At the HSE06 level, CoCs2H4 in I4/mmm, tetragonal shows a theoretical band-gap energy of 2.79 eV.